crystal & space group & system & theory & result \\
\hline
trigonal SnTiSSe₃ & P3m1 & - & r2SCAN+D3(BJ) & lowest ω_opt(Γ) (< 0 if imaginary) 24.93 1/cm \\
orthorhombic Cd₃HgS₄ & Cmmm & fixed Mg₃HgS₄ cell & DFT-r2SCAN & lowest ω_opt(Γ) (< 0 if imaginary) -97.06 1/cm \\
NbMn4In & F-43m & - & DFT-PBEsol & lowest ω_opt(Γ) (< 0 if imaginary) 133.4 1/cm \\
monoclinic Se & C2/m & - & DFT (LDA) & lowest ω_opt(Γ) (< 0 if imaginary) -38.87 1/cm \\
trigonal InGa₂AlAs₄ & P3m1 & - & DFT-PBEsol & lowest ω_opt(Γ) (< 0 if imaginary) 39.21 1/cm; lattice thermal conductivity (κ_xx + κ_yy + κ_zz)/3 at room temperature 16.15 W/m-K; κ_lat ⊥ c at room temperature 18.52 W/m-K; lattice thermal conductivity (κ_xx + κ_yy + κ_zz)/3 at room temperature with one isotope per element 16.27 W/m-K \\
rhombohedral NbB₃ & R3̄m & fixed MoB₃ cell & DFT-HSE06 & lowest ω_opt(Γ) (< 0 if imaginary) 239.8 1/cm \\
LaIrZn & P-6m2 & +2.4% uniaxial strain along [1-100], other dimensions held & HSEsol & lowest ω_opt(Γ) (< 0 if imaginary) 65.73 1/cm \\
KRb2TeF & P4/mmm & - & DFT-r2SCAN & lowest ω_opt(Γ) (< 0 if imaginary) 53.39 1/cm \\
rhombohedral KCd₂BO₃BrCl & R3 & - & DFT-HSE06 & lowest ω_opt(Γ) (< 0 if imaginary) 29.46 1/cm \\
BaYO2Cl & P4mm & - & DFT-PBEsol & lowest ω_opt(Γ) (< 0 if imaginary) 107.9 1/cm; direction-averaged optical dielectric constant 3.479; lattice thermal conductivity (κ_xx + κ_yy + κ_zz)/3 at room temperature 8.039 W/m-K; κ_lat ⊥ c at room temperature 10.48 W/m-K; lattice thermal conductivity parallel to c (300 K) 3.151 W/m-K; lattice thermal conductivity (κ_xx + κ_yy + κ_zz)/3 at room temperature with one isotope per element 8.076 W/m-K \\
hexagonal SrHOI & P6₃mc & - & r2SCAN+D3(BJ) & lowest ω_opt(Γ) (< 0 if imaginary) 30.79 1/cm; direction-averaged optical dielectric constant 3.290; polarization-averaged long-wavelength refractive index 1.814; linear birefringence (e-ray index minus o-ray index) -0.006 \\
orthorhombic B₃N₂P & C222 & under 6 GPa pressure & DFT-r2SCAN & lowest ω_opt(Γ) (< 0 if imaginary) 376.3 1/cm; lattice thermal conductivity (κ_xx + κ_yy + κ_zz)/3 at room temperature 107.8 W/m-K; lattice thermal conductivity (κ_xx + κ_yy + κ_zz)/3 at room temperature with one isotope per element 115.3 W/m-K \\
tetragonal LaCu₂Zn₂ & I4/mmm & +1% (110) biaxial strain & DFT-PBEsol & lowest ω_opt(Γ) (< 0 if imaginary) 88.56 1/cm \\
monoclinic GaGeTe & C2/m & uniaxially strained by +0.75% along [100] & r2SCAN+rVV10 & lowest ω_opt(Γ) (< 0 if imaginary) 41.35 1/cm \\
rhombohedral InGaAl₃P₅ & R3m & - & PET-MAD-S 1.6 (machine-learned potential) & lowest ω_opt(Γ) (< 0 if imaginary) 51.20 1/cm; lattice thermal conductivity (κ_xx + κ_yy + κ_zz)/3 at room temperature 34.98 W/m-K; κ_lat ⊥ c at room temperature 44.60 W/m-K; lattice thermal conductivity parallel to c (300 K) 15.74 W/m-K; lattice thermal conductivity (κ_xx + κ_yy + κ_zz)/3 at room temperature with one isotope per element 35.41 W/m-K \\
tetragonal Au₆Ag & P4/mmm & - & SevenNet-l3i5 (machine-learned potential) & lowest ω_opt(Γ) (< 0 if imaginary) 41.62 1/cm \\